Calculated properties

Within AK13, a phosphorus dopant on a selenium site (site 3 of 3) in magnesium selenide in R3m (1 in 12) is found to have a net spin magnetization integrated over the cell of 1 Bohr magnetons and a maximum local spin moment of 0.336 Bohr magnetons.